First-principles data

crystal	system	method	remark	Si 2p3/2 binding energy (referenced to the vacuum level of the adsorbate-free surface, calibrated to one measured line) [eV]	Si 2p3/2 chemical shift referenced to the substrate's own Si 2p3/2 line [eV]
Si(100)-(2×1) with every dimer capped by one OH and one H, the OH groups aligned on one side of the row	Si atom (bonded to 2 H, and to O of the surface) of intact adsorbed SiH2, coverage 0.85 per nm²	PBEsol ΔSCF on r2SCAN+rVV10 geometries	its lab check passed, but had no case like this; the surface is metastable, as it has a lower form; at best metastable, as a reacted form is lower	104.45	0.74